At the r²SCAN on r²SCAN+rVV10 geometries level, a surface Ir atom (bonded to 9 Ir, and to O of the adsorbate; 1.2 Å below the adsorbate-free surface's top heavy atom; Ir-Ir 2.66 to 2.75 Å, Ir-adsorbate O 2.05 Å) beside reacted acetic acid (split into C2H3O (on Ir and O) and OH (on Ir)) on 0.25 ML O(fcc)/Ir(111)-(2×2) (coverage 0.98 per nm²) (remark: other products may be lower) shows a Bader charge of Ir (ground state) of 0.22 e and a Bader charge of Ir (with the core hole, counting its charge) of 0.04 e.